gadolinium yttrium oxide (Gd5Y3O12) (space group I212121), (011)-oriented surface, terminated by GdO3 over GdY, GdO3 and GdO2, from the bulk band edges by r2SCAN → ionisation energy 4.78 eV
chalcopyrite CuGaSe2, native Cu interstitial (Cu_i) by HSE06 → transition level ε(+/0) measured from the VBM 1.41 eV, transition level ε(+/0) measured down from the CBM 0.01 eV
C7H14AgF3O3S4Si (space group P21), (10-1)-oriented surface, terminated by F over 2 H (out of H4F), a half-occupied layer of H2C4O2, O, H2F (out of H4F), SF, S, C and 2 H by r2SCAN+rVV10 → surface energy per unit area 0.15 J m-2
Y5Ge0.75Si2.25 (space group P63/mcm), random mixed crystal by r2SCAN → atomic volume 24.9 Å^3/atom
molybdenum nitride (MoN) (space group Pnma), (101)-oriented surface, terminated by N over 2 Mo by r2SCAN → displacement of surface nitrogen atoms away from the middle of the slab -0.07 Å
melilite-type Ca2ZnSi2O7, (110)-oriented surface, terminated by a half-occupied layer of Zn over 2 O by r2SCAN → surface energy per unit area 1.25 J m-2
tantalum silicide (Ta2Si) (space group Pnma), (001)-oriented surface, terminated by Ta over Si by r2SCAN → direction-averaged surface stress (tensile positive) 0.7 N/m
uranium rhenium carbide (UReC2) (space group Pnma), (111)-oriented surface, terminated by C (out of UC) over U, Re, C, Re, U (out of UC) and 4 C by r2SCAN → displacement of surface carbon atoms away from the middle of the slab -0.17 Å
La6Ir2Te3Se (space group C2/m), (100)-oriented surface, terminated by La over TeSe and, on the other side, terminated by Te over LaIr by r2SCAN+rVV10 → average surface energy of the two slab faces 0.71 J m-2, mean surface stress (f_xx + f_yy)/2 (tension positive) 1.1 N/m
zinc-blende InP (space group F-43m), Ta on In's site by r2SCAN+rVV10 with HSE06 band edges → transition level ε(2+/+) measured from the VBM 0.57 eV, transition level ε(2+/+) measured down from the CBM 0.85 eV, transition level ε(+/0) measured from the VBM 0.91 eV, transition level ε(+/0) measured down from the CBM 0.50 eV
La3Ir0.75Ta0.25O7 (space group Cmcm), random alloy by HSE06 → calculated E_gap 1.76 eV
Mo3Ir (space group Pm-3n), (110) surface, ending in Mo over Mo and Ir by r2SCAN → vacuum work function 4.29 eV
gallium arsenide (GaAs), La hopping between interstitial positions, q = +3 by r2SCAN → migration barrier in all three dimensions 1.29 eV
yttrium platinum boride (YPt3B) (space group P4mm), (100)-oriented surface, terminated by a half-occupied layer of YPt over Pt2B by r2SCAN → direction-averaged surface stress (tensile positive) 1.7 N/m
4H-SiC (space group P63mc), H–H complex (H_i–H_i) by HSE06 → metastable transition level ε(−/2−) measured from the VBM 1.57 eV, metastable transition level ε(−/2−) measured down from the CBM 1.57 eV
niobium rhodium germanide (NbRhGe) (space group Pnma), (001)-oriented surface, terminated by Rh over Ge by r2SCAN → direction-averaged surface stress (tensile positive) 3.6 N/m